First-principles data

Calculations on BaP (P-6m2) with DFT-PBEsol yield a lowest zone-center optical phonon frequency (negative if imaginary) of 87.31 cm^-1, a lattice thermal conductivity (κxx + κyy + κzz)/3 at 300 K of 1.934 W m-1 K-1, a lattice thermal conductivity perpendicular to the c axis at 300 K of 2.131 W m-1 K-1, a c-axis lattice thermal conductivity at 300 K of 1.540 W m-1 K-1 and an average lattice thermal conductivity of the isotopically pure crystal at 300 K of 1.938 W m-1 K-1.
With DFT-PBEsol, we obtain for tetragonal LiO2Y a single-crystal elastic constant C33 of 87.99 GPa, a single-crystal elastic constant C44 of 26.55 GPa, a ν_VRH of 0.331, a vL (polycrystal) of 6.160 km/s, a transverse sound velocity vt of the polycrystalline aggregate of 3.099 km/s and a θD from the mean sound velocity of 445.1 K.
With MACE-MPA-0 (machine-learned potential), we obtain for Ti8Pb3Ge (Imm2) an average volume per atom of 18.3 Å^3/atom.
Calculations on AuMg3Rh2 (Cmmm) with DFT (LDA) yield a density of states N(E) averaged over approximately EF ± 0.2 eV of 0.231 states/eV per atom.
Calculations on AuCuY (I4mm) with HSE12s yield an average volume per atom of 19.7 Å^3/atom.
With DFT-HSE06, we obtain for Ag4Si (Cmmm) an average volume per atom of 18.2 Å^3/atom.
Calculations on MgCd3S4 (I-42m) with AM05 yield a ΔEf of -0.80 eV per atom.
With DFT-HSE06, we obtain for Cd4Hg3S6Se (R3m) an average volume per atom of 26.2 Å^3/atom.